DFT results

r2SCAN+rVV10 gives Re$_3$Pt$_{12}$Co [No. 123] a magnetic moment of 0.49 μB per atom. r²SCAN gives HfFeMg$_4$ [No. 216] (remark: not the ground state) a magnetic moment of 0.14 μB per atom. GGA-PBEsol predicts that iron digermanide [No. 123] (FM spin arrangement) has a magnetic moment of 0.05 μB per atom. GGA-PBEsol gives CrNi$_2$Al [No. 221] (remark: not the ground state) a magnetic moment of 0.70 μB per atom. AM05 predicts that dimanganese nitride [No. 162] (↑↑↓ spin order) has a magnetic moment of 0.39 μB per atom. vdW-DF2 gives MnRh2S4 [Fd-3m] a magnetic moment of 0.00 μB per atom. GGA-PBEsol gives CoNiIn6 [P4/mmm] a magnetic moment of 0.07 μB per atom. HSE predicts that Ag$_4$Fe$_2$Sn$_2$Se$_7$S [No. 6] (at p = 4 GPa) has a magnetic moment of 0.00 μB per atom. r²SCAN gives WCo6Al5 [Cmmm] (spins ferromagnetic) a magnetic moment of 0.29 μB per atom. HSE predicts that Cu$_2$BiMnSe$_4$ [No. 121] has a magnetic moment of 0.50 μB per atom. GGA-PBEsol predicts that Co$_3$Ni [No. 194] has a magnetic moment of 1.36 μB per atom. HISS gives manganese monoselenide [No. 194] (moments aligned ↑↑↓↓) a magnetic moment of 0.00 μB per atom. GGA-PBEsol gives MnRu$_4$Pb$_3$ [No. 139] (-0.8% isotropic strain within the (001) plane) a magnetic moment of 0.00 μB per atom. r²SCAN gives Fe$_2$Co$_2$Pt$_5$Au$_3$ [No. 8] a magnetic moment of 1.09 μB per atom. rSCAN predicts that Co$_5$Pt$_4$ [No. 139] has a magnetic moment of 1.27 μB per atom. HSE predicts that AgFe2SbTe4 [C2] has a magnetic moment of 1.00 μB per atom.